r²SCAN+rVV10 on rescaled r²SCAN geometries predicts that diffusion of interstitial F in MoSi2 in I4/mmm (remark: not checked against measurements) has an energy barrier to diffusion parallel to the (001) plane uncorrected for zero-point vibrations of 0.54 eV and a diffusion barrier in the (001) plane with r2SCAN zero-point correction of 0.51 eV.